With r2SCAN, we obtain for the (11-20) face of KN3 (R-3m, #166) (6.2 Å slab) an ionization potential of 4.79 eV. Calculations on the (100) face of BaCaZnBi2 (Cmc2_1, #36) (9.5 Å slab) with LDA yield an ionization potential of 3.41 eV. In the lab, SiO2 (amorphous) shows an ionisation energy of 9.4 eV. With LDA, we obtain for the (001) face of low cristobalite (SiO2) (5.3 Å slab) an ionization potential of 8.12 eV. With r2SCAN+rVV10, we obtain for the (110) surface of AgSnInSe3 (Cmcm) (11.3 Å film) an ionization potential of 5.55 eV. With HSE06, we obtain for the (001) face of rock-salt NdP (5.8 Å slab) an ionization potential of 3.87 eV. Calculations on a neutral O vacancy (VO) (site 2 of 3) in a sheet of As2O3 (20-site supercell) with HSE06 yield an ionization potential of 5.77 eV. Calculations on the (110) face of Tl2GeF6 (Fm-3m, #225) (12.0 Å slab) with r2SCAN yield an ionization potential of 8.12 eV. With PBEsol, we obtain for the (11-20) face of In5N3P2 (R3m, #160) (3.7 Å slab) an ionization potential of 5.39 eV. Calculations on the (100) face of Rb2AgNbS4 (Fddd, #70) (5.8 Å slab) with r2SCAN yield an ionization potential of 4.09 eV. Calculations on the (110) face of FrCuAs (C2/m, #12) (11.9 Å slab) with HSE06 yield an ionization potential of 4.00 eV. Calculations on the (11-20) face of Y2CN2O2 (P-3m1, #164) (3.7 Å slab) with r2SCAN+rVV10 yield an ionization potential of 5.40 eV. Calculations on the (110) face of BaScAgS2Se (Cmcm, #63) (3.8 Å slab) with r2SCAN yield an ionization potential of 4.60 eV. With PBEsol, we obtain for the (101) face of CaBi2F8 (I4/mmm, #139) (10.0 Å slab) an ionization potential of 7.73 eV. With HISS, we obtain for the (001) face of ScFe4Si2 (P4_2/mnm, #136) (3.7 Å slab) (remark: doubtful) an ionization potential of 4.56 eV. With HSE06, we obtain for the (101) surface of YGeS (P4/nmm) (6.9 Å film) an ionization potential of 5.33 eV. With HSE12, we obtain for the (100) surface of AgCd2GaS4 (I-42m) (8.6 Å film) an ionization potential of 7.09 eV. Experiment gives Te (P3121) an ionisation energy of 4.9 eV (photoemission threshold). With HSE06, we obtain for the (111) face of Te (Pm-3m, #221) (10.9 Å slab) an ionization potential of 5.68 eV. Calculations on the (10-10) face of AcOH (R-3m, #166) (3.6 Å slab) with LDA yield an ionization potential of 4.94 eV. Calculations on the (001) face of LiCaSb (Pnma, #62) (16.4 Å slab) with HSE06 yield an ionization potential of 2.84 eV. With GAM, we obtain for the (010) face of BaMg2S3 (Immm, #71) (7.7 Å slab) an ionization potential of 4.46 eV. With HISS, we obtain for the (11-20) face of LaPbSbO6 (P312, #149) (8.2 Å slab) an ionization potential of 8.34 eV. Calculations on a sheet of ScSbSe2Te (Cm, #8) (1L) with LDA (remark: doubtful) yield an ionization potential of 5.37 eV. With HISS, we obtain for the (010) face of ordered Mg0.5Zn0.5Te (Pna2_1, #33) (13.3 Å slab) an ionization potential of 6.37 eV. Calculations on a (001) film of RbNaMgO2 (ca. 9 Å thick, in the ordered crystal's own setting, outermost Rb sites occupied by Tl) with r2SCAN yield an ionization potential of 4.15 eV.